Computed values

| Formula | Symmetry | Method | Density of states within about 0.2 eV of the Fermi level [states/eV per atom] | Mean Fermi velocity [10⁵ m/s] |
|---|---|---|---|---|
| PtAu | P4/nmm | r²SCAN | 0.895 | 4.099 |